Simulation summary

compound  space group  method  remark  energy relative to the zinc blende structure [meV/atom]
β-BeO  -  r2SCAN0  doubtful: it includes the strain energy of another functional's geometry  7.45
tetragonal ZnSe  P42/mnm  rSCAN  -  53.66
rock-salt AlAs  -  RPA@r2SCAN  -  354.8
SiGe  P-3m1  MS2  -  -8.85
2H-GaSb  -  RPA@r2SCAN  -  10.77
NiAs-type BeTe  -  HSE12  doubtful: it includes the strain energy of another functional's geometry  564.8
NiAs-type MgTe  P63/mmc  HSE06  doubtful: it includes the strain energy of another functional's geometry  50.55
tetragonal AlSb  P42/mnm  AM05  -  71.33